First-principles data

Calculations on Ca2TeSe (space group P4/nmm) with HSE06 yield a theoretical band gap of 2.27 eV.